Calculated properties

compound & space group & case & theory & remark & result & observed \\
\hline
monoclinic Sr$_8$TeSe$_3$H$_8$ & C2/m & - & r²SCAN & doubtful & harmonic mean of the directional hole effective masses 0.790 m_0 & - \\
MoO$_3$-II & - & substitutional silicon impurity at the molybdenum site, 1 in 8 & rVV10 & - & total magnetic moment per cell 2 μB; largest local spin magnetic moment μ$_{spin}$ 0.922 μB & - \\
CsZnInP2 & C2/m & (100) surface, 13.3 Å film & HISS+SOC & - & valence band maximum below the vacuum level 4.11 eV & - \\
AuIn & P63/mmc & Hg substituting for In, 1 in 16 & GAM & doubtful: it includes the strain energy of another functional's geometry & ΔE$_{sub}$ 0.68 eV & - \\
orthorhombic NbNi$_2$(110) slab & Cmcm & 7.7 Å film & WC & - & density of states within about 0.2 eV of the Fermi energy 0.663 states/eV per atom & - \\
tetragonal NiAu$_2$In(100) slab & I4/mmm & 4.0 Å film & HSE & - & E$_{vac}$ − E$_F$ 4.36 eV & - \\
NiAs-type BaO(10-10) slab & - & 6.5 Å film & mBEEF & - & calculated minimum direct energy gap 1.272 eV & bulk BaO (NaCl type, Fm-3m): smallest direct gap 3.98 eV (single crystal, 2 K, direct gap at X point) \\
monoclinic La$_2$ZnSi(010) slab & P2$_1$/m & 8.2 Å film & vdW-DF3-opt1 & - & E$_{vac}$ − E$_F$ 2.86 eV & - \\
orthorhombic SrH$_2$O$_2$ & Pnma & - & HISS & - & calculated largest gap near E$_F$ 6.877 eV; calculated E$_{gap}$ (HOMO-LUMO) 6.877 eV & - \\
SrBeAsH & P3m1 & neutral H interstitial, 36-atom cell, from the pure elements & r²SCAN & - & formation enthalpy 1.60 eV & - \\
AgAsBaTe3 & P21/m & - & PET-OMAD-S (machine-learned potential) & - & Hill shear modulus 15.77 GPa; Young's modulus E in the Hill approximation 40.10 GPa; VRH Poisson's ratio 0.271; polycrystalline longitudinal elastic wave velocity v$_l$ 2.793 km/s; transverse acoustic velocity v$_T$ in polycrystalline form 1.564 km/s; elastic Debye temperature θ$_D$ 166.5 K & - \\
monoclinic Bi$_3$SbS$_2$Te$_4$ & Pm & - & HSE06+D3(BJ) & - & calculated largest gap near E$_F$ 0.769 eV; calculated E$_{gap}$ (HOMO-LUMO) 0.769 eV & - \\
tetragonal Sc$_5$RhGa$_4$(101) slab & P4/mmm & 12.9 Å film & HSE & - & calculated band gap 0.00 eV & - \\
rhombohedral Ag$_2$MnSnBr$_6$ & R-3 & - & HSE & - & calculated band gap 3.21 eV & - \\
orthorhombic CdSnGe$_2$O$_7$ & Imma & - & HSE & - & a-axis length 6.653 Å; cell length b 7.021 Å; cell length c 9.896 Å & - \\
tetragonal SnSTe & I4$_1$md & - & HSE & - & density of states within about 0.4 eV of the Fermi energy 0.237 states/eV per atom & - \\